Formula	Symmetry	Theory	Remark	Conduction-band effective mass [m0]
Mg2Zn4SeS4Te	P3	GGA-PBEsol	-	0.16
Zn2SnGeN4	I-4	HSE06	-	0.16
Mg2Zn2CdO5	Cm	r²SCAN+D3(BJ)-ATM	-	0.26
InAl3P2SbAs	Cm	r²SCAN	-	0.25
ScGa2AlN4	Amm2	mBEEF	-	0.26
ordered Al0.5In1.5O3	R3	GGA-PBEsol	-	0.21
K2OsO2BrCl3	Fmm2	GGA-PBEsol	doubtful	5.13
ordered In0.8Ga0.2P	Imm2	GGA-PBEsol	-	0.06
Tl2HfZrS4Cl2	Pm	BEEF-vdW	-	1.05
KSr2O6I	R-3	r²SCAN+D3(BJ)	-	0.60
FrRbK2OCl2	I4mm	GGA-PBEsol	-	0.38
InGa2Al2N5	I-4m2	GGA-PBEsol	-	0.19
Sr2ZnSe2F2	P-4m2	GGA-PBEsol	-	0.26
KSc2NbO6	R3	r²SCAN	doubtful	3.46
GaBAl4N6	Cm	LDA	-	0.38
CsSbS2	R-3m	TASK	-	0.30